| formula | case | functional | remark | energy of adsorption, negative when adsorption is favorable [eV] | energy of adsorption from half an isolated O₂ molecule [eV] |
|---|---|---|---|---|---|
| atomic O adsorbed on hydroxylated hexagonal La2O3(0001), with 10.0 OH per nm² | coverage 0.83 per nm² | RPBE-D3//r²SCAN+rVV10 | not checked against measurements; one of several forms of this termination; the surface is metastable, as it has a lower form; a bond of the surface opens | -1.45 | 1.44 |